At the DFT-PBEsol level, a thin film exposing the (111) face of potassium hexachlorotechnetate (about 11 Å thick) shows a unit cell dimension a of 6.794 Å, a mean nearest-neighbour distance of 2.543 Å and a thickness excluding van der Waals radii of 8.245 Å.
At the DFT-PBEsol level, Zn substituting for Fe in FeRh4Si2 (R-3m) (1 in 4) shows a substitutional energy of -0.79 eV.
At the DFT-PBEsol level, the (010) surface plane of Mg5Sn2 (Ibam, No. 72) (14.1 Å film) shows a work function φ of 3.70 eV.
At the DFT-HSE06 level, ordered Cs0.25Rb0.75ScS2 (R3m, No. 160) shows an E_mix (ref. CsScS2 and RbScS2, both R3m) of 3.695 meV atom⁻¹.
According to HSE12, a Sr-on-U substitution in UWB4 (Cmmm, No. 65) (1 in 4) has a density of states within about 0.4 eV of the Fermi energy of 0.166 states/eV per atom, a degree of spin polarisation around E_F of 0.75 % and a highest spin magnetic moment among all atomic sites of 1.700 μB.
According to BLYP, the (010) surface of YScGe2 (Pmc21) (5.6 Å film) has a work function φ of 3.06 eV.
According to AM05, a neutral H interstitial in Rb2Mg3GeP4 (C222) (30-atom cell, from the pure elements) (remark: doubtful: it includes the strain energy of another functional's geometry) has a formation enthalpy of 0.69 eV.
At the HISS level, a (10-11) film of YSi2 (about 8 Å thick, with Sn for the outermost Si) shows a calculated energy band gap of 0.00 eV.
At the MACE-MPA-0 (machine-learned potential) level, Ag2HgGeS2Te2 (C2) shows a mean atomic volume of 28.3 A^3/atom.
At the mBEEF level, the (110) surface plane of VNi2Zn (P4/mmm, No. 123) (7.2 Å film) shows a work function φ of 4.61 eV.
According to PET-OMat-S (machine-learned potential), Cu2Ag3Al4 (Fmm2) has a mean atomic volume of 15.5 A^3/atom.
According to PET-OMat-S (machine-learned potential), Mg4La3Ag4 (Immm, No. 71) has a mean atomic volume of 25.3 A^3/atom.
According to r²SCAN+SOC, the (001) surface plane of Ta5Ru6Pt (Immm, No. 71) (6.3 Å film) has a density of states within about 0.2 eV of the Fermi energy of 0.837 states/eV per atom.
At the DFT-r2SCAN level, the (010) surface plane of Li5NBr2 (Immm, No. 71) (6.0 Å film) shows an EA of 1.89 eV.
At the r²SCAN+D3(BJ) level, a 2D form of Zr2Sn3S7Se3 (Cm, No. 8) (1 layer) shows an EA of 5.32 eV.
According to r²SCAN+rVV10, a C-on-N substitution (site 4 of 4) in TiMo7N8 (P-6m2, No. 187) (12.5% C) has a density of states within about 0.4 eV of the Fermi energy of 0.431 states/eV per atom.
At the PET-OMat-S+D3(BJ) (machine-learned potential) level, Al2Ga4N2P3As (P1, No. 1) shows a K_0 of 98 GPa.
According to PET-MAD-S 1.6 (machine-learned potential), ZrAg5 (P4/mmm) has a G_VRH of 30.10 GPa, a Hill-averaged Young's modulus of 81.27 GPa, a C11 of 112.4 GPa, a C12 of 73.65 GPa, a C13 of 81.17 GPa and a C33 of 116.0 GPa.
At the DFT-r2SCAN level, a Cu-on-Co substitution (next to 5 Co, 2 Nb and 6 Ti) in Ti5NbCo6 (C2/m, No. 12) (1 in 12) shows a unit cell dimension a of 7.687 Å, a b of 11.77 Å, a cell length c of 4.076 Å, a mean dopant–neighbour distance over the 13 closest atoms of 2.700 Å and a change in average atomic volume of 0.793 %.
At the DFT-HSE06 level, K3Ta2PbO9 (P-3m1, No. 164) shows a density of states within about 0.4 eV of the Fermi energy of 0.387 states/eV per atom.
According to BLYP, a thin film exposing the (10-10) face of Mn2Ge (about 14 Å thick, with Fe for the outermost Mn) has a density of states within about 0.2 eV of the Fermi energy of 1.015 states/eV per atom, a degree of spin polarisation around E_F of -21.74 % and a highest spin magnetic moment among all atomic sites of 2.496 μB.
At the PET-MAD-S 1.6 (machine-learned potential) level, InGaAlAs3 (P3m1, No. 156) shows a lowest zone-center optical phonon frequency (negative if imaginary) of 48.42 cm-1.
At the sX-LDA level, a Ge-on-In substitution in a sheet of InSbO3 (1 in 6) shows an EA of 2.85 eV.
According to DFT (LDA), a C-on-N substitution (next to 4 Ti and 2 Zr) in ZrTi2MoN2 (P2/m, No. 10) (1 in 8) has a density of states within about 0.4 eV of the Fermi energy of 0.563 states/eV per atom.
At the DFT-r2SCAN level, the (100) surface of MoCr4 (I4/m) (12.9 Å film) shows a mean nearest-neighbour distance of 2.423 Å, a film thickness measured between the outermost atomic centers of 11.81 Å and a shortest interatomic contact of 2.287 Å.
According to DD-PBE0, a N-on-O substitution (site 1 of 2) in Li2H4O2BrI (Pmm2, No. 25) (1 in 8) (remark: doubtful) has a calculated widest gap in the density of states around E_F of 3.210 eV.
According to r²SCAN+D3(BJ), a sheet of HfSnPtSe6 (R3) (3 layers) has a mean nearest-neighbour distance of 2.567 Å, a thickness excluding van der Waals radii of 15.39 Å and a mean interlayer distance of 6.176 Å.
According to PET-OMAD-S+D3(BJ) (machine-learned potential), W2MoSeS3Te2 (Cm) has a ΔE_f of -0.65 eV/atom.
At the HISS level, a neutral Pt vacancy in a sheet of Ge2PtS2Te2 (35-atom cell) shows a calculated widest gap in the density of states around E_F of 1.082 eV and a calculated E_LUMO − E_HOMO of 1.082 eV.
At the PET-OMat-S (machine-learned potential) level, TiRhCu (Cmcm) shows a K_0 of 157 GPa.
According to DFT-r2SCAN, the (100) surface of Fr2AgAuCl6 (I4/mmm) (3.6 Å film) has a calculated min. direct gap of 1.560 eV.
According to DFT-PBEsol, the (010) surface plane of InAl2NAs2 (Cm, No. 8) (5.6 Å film) has an EA of 4.48 eV.